Calculated properties

formula, symmetry, case, method, remark, result
Ti2Ru5Al3, "P-1, no. 2", "Fe substituting for Al (site 1 of 2), 1 in 9", r²SCAN, -, cell length a 3.037 Å; length of lattice vector b 6.711 Å; c 6.722 Å; avg. dopant–NN distance (8 neighbors) 2.582 Å; change in cell volume per atom -0.190 %
In3GaAl4N8, "P3m1, no. 156", -, r²SCAN, -, cell length a 3.271 Å; c 21.41 Å
Cd2MnSbO6, "C2/m, no. 12", "In substituting for Cd, 1 in 8", r²SCAN, not the ground state, cell length a 9.573 Å; length of lattice vector b 5.472 Å; c 5.313 Å; avg. dopant–NN distance (5 neighbors) 2.186 Å; change in cell volume per atom 0.837 %
Sn8GeSi7, "P-4, no. 81", -, r²SCAN, -, cell length a 6.018 Å; c 11.99 Å
Hf3Au2Al, "Fd-3m, no. 227", "Cd substituting for Au, 1 in 8", r²SCAN, -, cell length a 12.27 Å; avg. dopant–NN distance (12 neighbors) 2.916 Å; change in cell volume per atom 0.769 %
Re3Fe3Ga2, "Pmmm, no. 47", -, r²SCAN, -, cell length a 3.174 Å; length of lattice vector b 4.103 Å; c 8.308 Å; theoretical density 13.29 g/cc; average nearest-neighbor distance 2.592 Å; average bond length from Ga to its 14 closest atoms 2.775 Å
SrInB2O6, R-3, "Si substituting for B, 1 in 8", r²SCAN, -, cell length a 4.966 Å; c 17.32 Å; avg. dopant–NN distance (3 neighbors) 1.677 Å; change in cell volume per atom -1.406 %
PbZn3S4, "P-43m, no. 215", "Sb substituting for Pb, 1 in 4", r²SCAN, -, cell length a 5.684 Å; avg. dopant–NN distance (4 neighbors) 2.676 Å; change in cell volume per atom -0.463 %